Simulation summary

| Compound | Case | Theory | H-Br distance (forming bond) [Å] | H-Br Mayer bond order (forming bond) |
|---|---|---|---|---|
| the transition state of the gas-phase protolysis WBr4F + HF → WBr3F2 + HBr | doublet path | ωB97X-D3(BJ) | 1.58 | 0.67 |